Calculated properties

According to r2SCAN, Ga4AuPtSc2 (Amm2, #38) has a Fermi-level DOS including spin-orbit effects of 0.24 per eV per atom.
According to r²SCAN+U, Sr3YFeO6 (R-3c) has a highest spin moment in any atom-centred sphere of 3.97 μB and a total energy of the lowest non-AM ordering minus that of the lowest AM ordering of -0.7 meV per magnetic atom.